First-principles data

We ran vdW-DF3-opt2 on a (11$\bar{2}$0)-oriented surface of Ca$_2$Au$_2$PSb (No. 156) (film thickness 8.9 Å) and found that its E$_{vac}$ − E$_{CBM}$ is 3.6 eV.

We ran HISS+SOC on the (010) surface of In2Al3P3As2 (Cm) (4.0 Å film) and found that its calculated band gap is 2.9 eV.

We ran MACE-MPA-0 (machine-learned potential) on neutral Rh$_{\mathrm{Mn}}$ in TiMnRh$_2$ (No. 123) (32-atom host supercell, chemical potentials taken from the elemental phases) and found that its ΔE$_f$ is 0.9 eV.

We ran PBEsol on SrRh$_2$SiAs (No. 107) and found that its calculated band gap is 0.0 eV.

When P substituting for As (site 4 of 4) in Ga6AlAs7 (I-4m2) (1 in 14) is calculated with PBE0, the calculated largest E$_g$ near the Fermi energy is 2.137 eV and the calculated HOMO-LUMO gap is 2.137 eV.

When P$_{\mathrm{O}}$ (1-fold site) in Ag$_3$AsO$_4$ (No. 161) (site fraction 1/16) is calculated with r2SCAN, the energy of substitution is 2.3 eV.

When Sn$_3$Ge$_{13}$ (No. 8) is calculated with PBEsol, the mean density of states in a window of roughly ±0.4 eV centred on E$_F$ is 0.130 states/eV per atom.

When ZrNbCN (P3m1) is calculated with r2SCAN, the unit cell dimension a is 3.136 Å and the lattice constant c is 16.59 Å.

We ran r2SCAN+D3(BJ)-ATM on a (101)-oriented surface of ZrV$_2$Ga$_4$ (No. 139) (film thickness 4.0 Å) and found that its surface energy per unit area is 1.8 J/m².

When Sc$_2$TeS (No. 194) is calculated with r2SCAN, the mean density of states in a window of roughly ±0.4 eV centred on E$_F$ is 0.403 states/eV per atom.

When Cl$_{\mathrm{O}}$ in AgNCO (No. 11) (site fraction 1/8) is calculated with SCAN+rVV10, the total spin moment per cell is 1 μ_B and the largest single-site spin moment (m$_{max}$) is 0.167 μ_B.

We ran PBEsol on a (11$\bar{2}$0)-oriented surface of SrGeF (No. 166) (film thickness 4.1 Å) and found that its E$_{vac}$ − E$_{CBM}$ is 2.7 eV.

We ran HSE06 on a (001) film of Sc$_2$TaNbGe$_2$ (around 15 angstroms thick, outermost scandium swapped out for titanium) and found that its calculated band gap is 0.0 eV.

When Fe$_6$Co$_2$Pt (No. 71) is calculated with EAM (force field), the arithmetic mean of the Voigt and Reuss shear moduli is 80.78 GPa, the Young's modulus (Voigt–Reuss–Hill average) is 214.4 GPa, the ω$_{max}$(Γ) of the simulation cell is 322.4 1/cm, the Hill-averaged Poisson ratio is 0.327, the v$_L$ (polycrystal) is 5.494 km s⁻¹ and the transverse elastic wave velocity in the polycrystal is 2.784 km s⁻¹.

We ran PBEsol+DMFT on a neutral W vacancy (site 2 of 2) in WIr2Co (Amm2) (32-atom cell) and found that its largest local d moment surviving at long times in the paramagnet is 0.342 μ_B and its largest instantaneous d-shell magnetic moment is 1.525 μ_B.

When Pd$_{\mathrm{Ir}}$ in La$_2$IrGe$_3$ (No. 191) (site fraction 1/4) is calculated with PET-MAD-S 1.6 (machine-learned potential), the energy of substitution is -0.4 eV.

We ran r2SCAN on a (10$\bar{1}$0)-oriented surface of Fe$_2$Ge (No. 189) (film thickness 17.1 Å) and found that its surface energy per unit area is 1.6 J/m².

When MgSc3In (Cmcm) is calculated with PBEsol, the volume is 22 Å³ per atom.

We ran PBEsol on Ru$_{\mathrm{Fe}}$ in FeAl$_2$ (No. 123) (site fraction 1/8) and found that its mean density of states in a window of roughly ±0.4 eV centred on E$_F$ is 0.563 states/eV per atom, its spin polarisation of the electronic states near the Fermi level is -32.46 %, its total spin moment per cell is 5.724 μ_B and its largest single-site spin moment (m$_{max}$) is 1.249 μ_B.

When FeAsSe (P21/c) is calculated with r2SCAN+rVV10, the volume is 16 Å³ per atom.

When a (010)-oriented surface of PtPdTeSe$_3$ (No. 7) (film thickness 18.0 Å) is calculated with HSE06, the calculated band gap is 0.0 eV.

When Se substituting for Br in KSrBr3 (R-3) (4.17% Se) is calculated with PBEsol+SOC, the total spin moment per cell is 0.960 μ_B, the largest single-site spin moment (m$_{max}$) is 0.464 μ_B and the largest orbital moment magnitude on any atom is 0.087 μ_B.

We ran LDA on Ge substituting for C (site 1 of 3) in Zr6C5 (C2/m) (1 in 15) and found that its mean density of states in a window of roughly ±0.4 eV centred on E$_F$ is 0.312 states/eV per atom.

When the (110) surface of AgHS (Ama2) (4.3 Å film) is calculated with HSE06, the E$_{vac}$ − E$_{CBM}$ is 2.2 eV.

We ran PBEsol on CoPt$_4$Ni$_4$ (No. 139) and found that its magnetic moment per atom is 0.7 μB/atom.

When neutral In$_{\mathrm{Co}}$ in CoCuIn$_2$ (No. 123) (32-atom host supercell, chemical potentials taken from the elemental phases) is calculated with PET-OMat-S (machine-learned potential) (remark: doubtful: it relaxed to a cell whose proportions differ from the given one's by over 8%), the ΔE$_f$ is 1.6 eV.

We ran PET-OMat-S (machine-learned potential) on a (100)-oriented surface of Cu$_2$GaAsSe$_4$ (No. 121) (film thickness 8.5 Å) and found that its surface energy per unit area is 0.5 J/m².

We ran r2SCAN+rVV10 on a neutral Au vacancy in SrAuSbSe3 (P21/m) (24-atom cell, from the pure elements) (remark: doubtful: it includes the strain energy of another functional's geometry) and found that its ΔE$_f$ is 0.6 eV.

We ran HSE06 on In$_{\mathrm{Pd}}$ in Ag$_2$PdSn (No. 187) (site fraction 1/9) (remark: doubtful) and found that its mean density of states in a window of roughly ±0.4 eV centred on E$_F$ is 0.356 states/eV per atom.

We ran HSE06 on neutral V$_{\mathrm{O}}$ (3-fold site) in RbKI$_2$O$_6$ (No. 6) (30-atom simulation cell) and found that its average nearest-neighbor outward relaxation at the defect site is -0.272 Å and its largest host-atom relaxation distance is 0.538 Å.

We ran r2SCAN-L on a neutral Sr vacancy (14-fold site) in Sr5Al6 (P-6m2) (33-atom cell, Al-rich) (remark: doubtful: it includes the strain energy of another functional's geometry) and found that its ΔE$_f$ is 0.8 eV.

When TaVO$_5$ (No. 62) is calculated with TASK, the calculated largest E$_g$ near the Fermi energy is 2.888 eV and the calculated HOMO-LUMO gap is 2.888 eV.